InGaAl3Sb5 [No. 160] / HSE / calculated E_g^dir: 0.806 eV
Ga2Al2PAs3 [No. 42], (001)-plane biaxial strain: -0.75% / optB88-vdW / calculated E_g^dir: 1.276 eV